Calculated properties

Within r²SCAN+U, MnTi₂O₆ [Pbcn] is found to have a ρ of 4.60 g/cc and a signed distance to the hull of all other phases (positive above) of 22 meV atom⁻¹.
Within HSEsol, Cs₂YSb₄O₁₂F [R3̄] is found to have a formation enthalpy of -1.96 eV per atom.